Simulation summary

According to r²SCAN+rVV10, monoclinic CaEuBr4 [P2/m] has an in-plane hole effective mass of 18 m0, a DOS effective mass m*_DOS (holes) of 18 m0, an effective density of states for holes at T = 300 K of 1.8e+21 cm^-3 and an energy separation to the next valence band of the same spin of 0.00 eV.
According to HSE06, cubic Na3VSe4 [P-43m] has a calculated min. direct gap of 2.75 eV and a calculated band gap in the presence of spin-orbit coupling of 2.57 eV.
At the r²SCAN+rVV10 level, monoclinic Tl2CeBiSe4 [P2/m] shows a CBM effective mass of 0.23 m0.
According to r²SCAN+rVV10, monoclinic Sr2Mg2As3 [C2/m] has a first-order pressure coefficient of the electronic gap of -1.7 meV/GPa, a calculated dE_g/d ln V of 0.09 eV, a calculated volume deformation potential of the minimum direct band gap of -0.25 eV and a bulk modulus of 50.4 GPa.
At the r2SCAN level, monoclinic Co2Ir [C2/m] shows an intraband plasma frequency of 4.53 eV, a √⟨v_F²⟩ of 3.85 ×10⁵ m/s, a ρλ of 10.8 ×10⁻¹⁶ Ω m², a minimum plasma energy ħω_p of 3.64 eV, a Drude plasma energy (maximum over directions) of 5.61 eV and a ρ0λ along the best axis of 6.97 ×10⁻¹⁶ Ω m².
At the r2SCAN level, rhombohedral ThB2C [R-3m] (remark: metallic, and in good metals electrons carry most of the heat) shows a K/μ of 1.44, a longitudinal sound velocity of 6.34 km s⁻¹, a transverse acoustic velocity of 3.81 km s⁻¹, an average sound velocity of 4.21 km s⁻¹, a characteristic Debye temperature Θ of 542 K and a κ_min of 1.4 W m-1 K-1.
According to r2SCAN, orthorhombic YNi2Zn5 [Immm] has an absorption cross section per unit volume of a small sphere in water from 400 to 700 nm of 19 μm²/μm³ and an absorption cross section per unit volume of a small sphere in water from 700 to 1350 nm of 3.1 μm²/μm³.
At the r2SCAN level, the 193Ir Mössbauer spectrum of orthorhombic CeIrGe [Pnma] shows an Ir Mössbauer isomer shift with respect to iridium metal of 0.76 mm/s.
According to r²SCAN+U, rhombohedral FrNiAsO4 [R-3] has a net magnetic moment μ of 0.00 μB/atom.
At the r²SCAN+rVV10 level, monoclinic RbBiBr4 [C2/c] shows a CBM effective mass of 3.40 m0.
At the r2SCAN level, hexagonal MgMn2C [P6_3/mmc] shows a calculated band gap of 0.00 eV.
At the r²SCAN+rVV10 level, monoclinic Cs2Tl3Br5 [C2/m] shows an atomic volume of 40.2 Å³ per atom.
According to r2SCAN, Sr2Ca3Mg4 [P-3m1] has a Sr-site Vzz of 1.01 ×10²¹ V/m², an EFG asymmetry parameter η at the Sr site of 0.00, a Sr quadrupolar coupling magnitude of 7.45 MHz and a highest Sr NQR frequency of 1.24 MHz.
According to r2SCAN, CaCu3Al5 [Cmcm] has a CIE L* of 82, a CIE 1976 a* coordinate of 1, a colour coordinate b* of -3 and a colour coordinate C* (CIELAB) of 3.
At the r2SCAN level, Mg8Ga2Al [Immm] shows an absorptive part of the interband relative permittivity at 3 eV of 9.0 and an absorptive part of the interband relative permittivity at 5 eV of 1.4.
At the r2SCAN level, orthorhombic SrAg2Zn [Pnma] shows a width of the energy range where the principal components of Re ε differ in sign of 0.00 eV and a mean imaginary dielectric constant ε₂ due to interband transitions at wavelengths of 800 to 2500 nm of 36.